Calculated properties

| Crystal | Space group | Case | experiment | Method | Result |
|---|---|---|---|---|---|
| B2 ruthenium aluminide | - | +1.5% biaxial strain parallel to (110) | unstrained RuAl (B2, Pm-3m): density = 7.95 g/cm³ | r2SCAN | density 7.867 g/cm³; mean distance to the nearest neighbour 2.578 Å; shortest distance from Ru to its first shell of neighbours 2.578 Å; longest distance from Ru to its first shell of neighbours 2.621 Å; strain normal to the (110) plane -1.036 % |
| orthorhombic CdSnAsSb | I2<sub>1</sub>2<sub>1</sub>2<sub>1</sub> | - | - | PBEsol | shear modulus (Hill average) 20.15 GPa; Young's modulus (Hill average) 53.00 GPa; Poisson's ratio (Hill average) 0.315; longitudinal speed of sound in a polycrystal 3.609 km/s; transverse speed of sound in a polycrystal 1.875 km/s; elastic Debye temperature 198.9 K |
| monoclinic Sr<sub>2</sub>PdPtAs<sub>2</sub> | Pc | - | - | r2SCAN | density of states within about 0.4 eV of the Fermi level 0.405 states/eV per atom; highest zone-centre vibration of the computed cell 215.2 cm⁻¹; energy of mixing from SrPtAs and SrPdAs in the I41md structure -2.546 meV/atom |
| CaLa2PtAl3Ge2 | Amm2 | - | - | MS-PBEl | density of states within about 0.2 eV of the Fermi level 0.424 states/eV per atom |